- Mo$_{7}$N$_{8}$Ta (Cm), neutral point defect $\mathrm{V_{Mo}}$ (site 1 of 5), supercell size: 32 atoms: HISS D(E) averaged from about 0.4 eV below to about 0.4 eV above E$_{F}$ 0.320 states/eV per atom
- AlGaHf$_{2}$Sb$_{4}$Zr$_{10}$ (Imm2): HSE D(E) averaged from about 0.4 eV below to about 0.4 eV above E$_{F}$ 0.305 states/eV per atom, formation energy referenced to the Amm2 phases of HfZr$_{5}$GaSb$_{2}$ and HfZr$_{5}$AlSb$_{2}$ 0.153 meV per atom
- Hf5RhSb2 (I4/mcm): r²SCAN D(E) averaged from about 0.4 eV below to about 0.4 eV above E$_{F}$ 0.893 states/eV per atom
- Ca$_{5}$Ga$_{2}$In (Fmmm): GGA-PBEsol D(E) averaged from about 0.4 eV below to about 0.4 eV above E$_{F}$ 0.846 states/eV per atom
- CaCoRuSi$_{2}$ (I$\bar{4}$m2), neutral point defect $\mathrm{Co_{i}}$, supercell size: 25 atoms: AM05 D(E) averaged from about 0.4 eV below to about 0.4 eV above E$_{F}$ 0.536 states/eV per atom
- As$_{2}$AuBa$_{2}$Cu (P$\bar{6}$m2), point defect $\mathrm{Pb_{Cu}}$, 1 out of 4: rev-vdW-DF2 D(E) averaged from about 0.4 eV below to about 0.4 eV above E$_{F}$ 0.267 states/eV per atom
- MoTa$_{2}$W$_{2}$ (R$\bar{3}$m), point defect $\mathrm{Hf_{W}}$, 1 out of 14: r2SCAN+SOC D(E) averaged from about 0.4 eV below to about 0.4 eV above E$_{F}$ 0.637 states/eV per atom
- tetragonal C$_{2}$Y (I4/mmm), point defect $\mathrm{S_{C}}$, 6.25% S substitution: HSE D(E) averaged from about 0.4 eV below to about 0.4 eV above E$_{F}$ 0.197 states/eV per atom
- IrSnZr (P$\bar{6}$2c), point defect $\mathrm{Al_{Sn}}$, 1 out of 12: r2SCAN+SOC D(E) averaged from about 0.4 eV below to about 0.4 eV above E$_{F}$ 0.340 states/eV per atom
- Fe$_{2}$Ni$_{4}$PdPt (P4/mmm): GGA-PBEsol D(E) averaged from about 0.4 eV below to about 0.4 eV above E$_{F}$ 0.909 states/eV per atom, spin polarization around the Fermi energy -56.84 %, max. atomic spin moment m$_{s}$ 3.071 Bohr magnetons
- Fe$_{3}$Ge (Pm$\bar{3}$m), point defect $\mathrm{Ga_{Ge}}$, 1 out of 8: N12 D(E) averaged from about 0.4 eV below to about 0.4 eV above E$_{F}$ 0.896 states/eV per atom, spin polarization around the Fermi energy -53.44 %, total magnetization of the cell 50.35 Bohr magnetons, max. atomic spin moment m$_{s}$ 2.132 Bohr magnetons
- Cu$_{3}$Ni$_{4}$Ti (Fmmm), vanadium substituting for Ti, 1 out of 4: BEEF-vdW D(E) averaged from about 0.4 eV below to about 0.4 eV above E$_{F}$ 0.668 states/eV per atom
- Au$_{2}$Cu (I4/mmm), point defect $\mathrm{Ag_{Au}}$, 1 out of 18: PBEsol+D3(BJ)-ATM D(E) averaged from about 0.4 eV below to about 0.4 eV above E$_{F}$ 0.275 states/eV per atom
- As$_{2}$La$_{4}$SeSi (P2/m): GGA-PBEsol (remark: doubtful: the average over energy may be far from the value at the Fermi level itself, and can even change the other way) D(E) averaged from about 0.4 eV below to about 0.4 eV above E$_{F}$ 0.333 states/eV per atom
- B$_{2}$Nb$_{2}$Ru (P4/mnc): r²SCAN D(E) averaged from about 0.4 eV below to about 0.4 eV above E$_{F}$ 0.528 states/eV per atom
- Ga$_{6}$PdRu$_{5}$ (C2/m), point defect $\mathrm{Pb_{Ga}}$ (next to 6 Ga, 1 Pd and 7 Ru), 1 out of 12: optPBE-vdW D(E) averaged from about 0.4 eV below to about 0.4 eV above E$_{F}$ 0.549 states/eV per atom
- AlGaScZn (Pmmm): r2SCAN+D3(BJ)-ATM+SOC D(E) averaged from about 0.4 eV below to about 0.4 eV above E$_{F}$ 0.292 states/eV per atom
- Ni$_{2}$Si$_{3}$Zr$_{2}$ (P2$_{1}$/m): BEEF-vdW D(E) averaged from about 0.4 eV below to about 0.4 eV above E$_{F}$ 0.476 states/eV per atom
- Ti3SnC (Cmcm), neutral Sn-on-C antisite, 30-atom cell: HSE (remark: doubtful: the average over energy may be far from the value at the Fermi level itself, and can even change the other way) D(E) averaged from about 0.4 eV below to about 0.4 eV above E$_{F}$ 0.472 states/eV per atom
- HfSe$_{2}$Te$_{2}$Zr (Pm), neutral point defect $\mathrm{V_{Te}}$ (site 1 of 4), supercell size: 24 atoms: HSE06+D3(BJ) D(E) averaged from about 0.4 eV below to about 0.4 eV above E$_{F}$ 0.163 states/eV per atom
- Heusler AlNbRu$_{2}$, point defect $\mathrm{Cr_{Al}}$, 1 out of 8: r²SCAN D(E) averaged from about 0.4 eV below to about 0.4 eV above E$_{F}$ 0.186 states/eV per atom, spin polarization around the Fermi energy 59.04 %, total magnetization of the cell 3 Bohr magnetons, max. atomic spin moment m$_{s}$ 2.948 Bohr magnetons
- C$_{4}$MoNbSi$_{2}$ (P3m1), point defect $\mathrm{In_{Mo}}$, 1 out of 4: r²SCAN (remark: doubtful: the average over energy may be far from the value at the Fermi level itself, and can even change the other way) D(E) averaged from about 0.4 eV below to about 0.4 eV above E$_{F}$ 0.403 states/eV per atom
- Hf$_{2}$Se$_{3}$Te (C2/m): GGA-PBEsol D(E) averaged from about 0.4 eV below to about 0.4 eV above E$_{F}$ 0.166 states/eV per atom
- Hf$_{3}$NZn$_{3}$ (Fd$\bar{3}$m): r2SCAN+D3(BJ) D(E) averaged from about 0.4 eV below to about 0.4 eV above E$_{F}$ 0.551 states/eV per atom